orthorhombic strontium terbium selenide SrTb<sub>2</sub>Se<sub>4</sub> (Pnma, #62) | r2SCAN+rVV10 | elastic constant (C11): 73.4 GPa | elastic constant (C12): 32.7 GPa | elastic constant (C13): 34.2 GPa | elastic constant (C22): 112 GPa | elastic constant (C23): 41.2 GPa | elastic constant (C33): 106 GPa